First-principles data

- glassy GeS2, reaction Ge-S + HBr → Ge-Br + H-S of one molecule with one Ge-S bond, at one 2.22 Å bond picked as typical, with the attacked Ge bonded to 4 S, and the leaving S to 2 Ge at an angle of 106° to the bond, in the product: r2SCAN+rVV10 (remark: a learned potential made the glass) Ge–S distance (attacked atom to leaving atom) 3.44 Å, Ge···Br separation of the attacked centre and the guest molecule's Br 2.31 Å, separation of the migrating hydrogen from the molecule-derived bromine 2.80 Å, leaving S–transferred H separation 1.35 Å